First-principles data

formula & space group & system & theory & remark & result \\
\hline
GaSI & Pmn21 & neutral S vacancy, 36-atom cell, from the pure elements & HSE06+D3(BJ) & doubtful: it includes the strain energy of another functional's geometry & formation energy 3.5 eV \\
(110) BNbO4 surface & F-43m, no. 216 & d_slab = 13.4 Å & HISS+SOC & - & electron affinity 4.4 eV \\
(10-10) Sr2CaAg6 surface & P6/mmm, no. 191 & d_slab = 21.2 Å & DFT-PBEsol & - & surface energy 0.8 J/m2 \\
HfCrAuSi2 & I-4m2 & - & DFT-PBEsol & - & volume 16 Å³/atom \\